First-principles data

Crystal & Symmetry & Case & Functional & Remark & Isotropic hyperfine parameter A$_{iso}$ of ¹⁴N [MHz] & Nitrogen-14 anisotropic hyperfine parameter (A∥ − a)/2 [MHz] & Quadrupolar coupling constant C$_Q$ for nitrogen-14 [MHz] & Spin density integrated over the atom's Voronoi cell [electrons] \\
\hline
sinoite (disilicon dinitride oxide) & - & B$_{\mathrm{Si}}$–H$_{\mathrm{i}}$, charge -1, spin 1/2, about C1 symmetry, nucleus: N with 3 Si at 1.71 to 1.74 Å, 2.59 Å from the atom with the most spin & PBEsol on HSE06 geometries & this charge is never the stable one & 4.76 & 1.79 & -2.09 & 0.031 \\
BN & F-43m & vacancy of B next to a vacancy of N, charge +1, spin 1/2, about Cs symmetry, nucleus: N with 3 B at 1.52 Å, with the most spin & DD-PBE0 on HSE06 geometries & - & 54.2 & 33.4 & 2.38 & 0.625 \\